DFT results

optB88-vdW//rev-vdW-DF2 run on AlB2-type TaB2 (P6/mmm) (remark: not checked against measurements) finished: Gibbs energy of formation, harmonic approximation, 200 °C = -0.602 eV/atom, Gibbs energy of formation, harmonic approximation, 300 °C = -0.601 eV/atom, Gibbs energy of formation, harmonic approximation, 400 °C = -0.601 eV/atom
ωB97X-D3(BJ) run on gaseous TiF2(NMe2)2, name: bis(dimethylamido)difluorotitanium finished: angle subtended at Ti by two N atoms = 106 deg